DFT results

## Al4Si13C15PN3 in P3, trigonal
r²SCAN results
magnetization M: 0.00 μB per atom

## intermetallic Th4ZrAgIn2(411) surface in I4/mcm, tetragonal
r²SCAN results
surface energy per unit area: 1.21 J m⁻²

## MgIn2Se2S2 in Imma, orthorhombic
r²SCAN results
ε∞ (r2SCAN): 7.14

## delta-Pd2Al3 in P-3m1, (01-11) surface
r²SCAN results
work function Φ: 4.42 eV

## intermetallic Fe5Co2Ga in P4/mmm, tetragonal
r²SCAN results
bulk modulus K: 174 GPa

## GaSbO4 in P21212, orthorhombic
r2SCAN+rVV10, averaged at 300 K results
mean hole effective mass mh*: 6.61 m_e

## calcium hafnium oxide Ca2HfO4 in P-62m, hexagonal
r²SCAN results
mass per unit volume: 5.99 g/cc
E_hull (compound itself excluded from the hull): 47 meV atom⁻¹
crystal binding energy relative to isolated atoms: 6.62 eV per atom

## L12 LaPd3 in Pm-3m
r²SCAN results
magnetization M: 0.00 μB per atom

## thallium lanthanum molybdenum oxide TlLaMo2O8 in I-4, tetragonal
HSE results
calculated Eg: 3.04 eV

## Hg30Be8SnTcSe40 in P1, triclinic
r2SCAN+rVV10 results
remark: the magnetic order is undecided
magnetization M: 0.06 μB per atom

## barium calcium silicide BaCaSi in P-62m, hexagonal
r2SCAN+rVV10 results
bulk modulus K: 34 GPa

## Zr7Sn15TaMoO48 in P1, triclinic
r²SCAN results
mass per unit volume: 6.55 g/cc
E_hull (compound itself excluded from the hull): 115 meV atom⁻¹
crystal binding energy relative to isolated atoms: 5.68 eV per atom

## B-Nb2O5 in C2/c, monoclinic
HSE results
calculated minimum direct band gap: 4.27 eV
calculated SOC-corrected band gap: 4.11 eV
mass per unit volume: 5.24 g/cc
E_hull (compound itself excluded from the hull): 20 meV atom⁻¹
measured: density = 5.29 g/cm³ (B, X-ray); Nb2O5 (orthorhombic, Pbam): band gap = 3.5 eV; Nb2O5 (phase not stated): band gap = 3.4 eV (n-type)

## copper niobium selenide CuNbSe2 in Pbca, orthorhombic
r2SCAN+rVV10 results
cell volume per atom: 18.5 Å^3/atom

## Hf2GeN4 in Fd-3m, cubic
r²SCAN results
cell volume per atom: 12.2 Å^3/atom

## rhenium aluminum germanide ReAlGe in I4mm, tetragonal
r²SCAN results
magnetization M: 0.00 μB per atom

## Zr3Ti3Mo4Te3Se7S10 in P3, trigonal
r²SCAN results
cell volume per atom: 24.0 Å^3/atom

## barium lanthanum yttrium oxide BaLaY4O8 in Pmn21, orthorhombic
GGA-PBEsol results
cell volume per atom: 14.7 Å^3/atom

## cobalt vanadium nitride Co3VN4 in P-43m, cubic, neutral N vacancy (Vac_{N}), N-rich conditions
r²SCAN results
E_form: 2.00 eV

## Co2TaSbO6 in R3
r2SCAN+U+rVV10 results
cell volume per atom: 11.6 Å^3/atom

## HgBe3Te4 in P63mc
r2SCAN+rVV10 results
cell volume per atom: 25.1 Å^3/atom

## SbAsI6 in R3, rhombohedral
r2SCAN+rVV10 results
formation enthalpy: -0.28 eV per atom

## tantalum molybdenum telluride TaMo2Te4 in P-1, triclinic
r²SCAN results
bulk modulus K: 37 GPa

## Sr2HfTiO6 in P21/c
r²SCAN results
cell volume per atom: 12.8 Å^3/atom

## barium lanthanum zinc telluride BaLa2ZnTe5 in I4/mcm, tetragonal, neutral Te vacancy (VTe), Te-rich conditions
r2SCAN+rVV10 results
E_form: 1.70 eV

## BaSrNdAlSe5 in Fmmm
r²SCAN results
remark: 4f moments left out
magnetization M: 0.00 μB per atom

## Na3LiPt4As4S8 in P1, triclinic
rev-vdW-DF2 results
mass per unit volume: 5.43 g/cc

## Ca10(O2)(PO4)6 in P-3, trigonal
r²SCAN results
self-trapping energy of the hole polaron: 1.62 eV
self-trapped hole (STH) level above Ev: 3.21 eV

## Zr4Ge3Si in Pmm2, orthorhombic
r²SCAN results
cell volume per atom: 18.4 Å^3/atom

## MgNi6SnN2 in Fm-3m
r²SCAN results
elastic shear modulus: 69 GPa
Young's modulus (Y): 186 GPa

## intermetallic Mn16Ni3ZnBi8 in P422, tetragonal
r²SCAN results
⟨γ⟩_Wulff: 0.72 J m⁻²
fraction of the Wulff shape covered by the predominant {hkl} family: 61 %
degree of flatness of the equilibrium particle shape: 1
equilibrium crystal shape (ECS) elongation: 1.31
sphericity of the Wulff shape: 0.88
formation energy of a 5 nm nanoparticle: 0.048 eV per atom

## tantalum tungsten germanide Ta4WGe3 in I4/mcm, tetragonal, (411)-oriented surface
r²SCAN results
work function Φ: 4.22 eV